Computed values

La3Re5Si7 [Pmm2]
functional: r2SCAN
theoretical energy gap: 0.00 eV